First-principles data

formula, space group, functional, remark, largest atomic moment [μB], magnetisation [T], size of the spin polarisation at Fermi level [%], lead of parallel spins over the best other order [meV per magnetic atom]
Mo3Tc2Si3, P63/mcm, r2SCAN, the magnetic order is undecided, 0.17, 0.09, 14, 1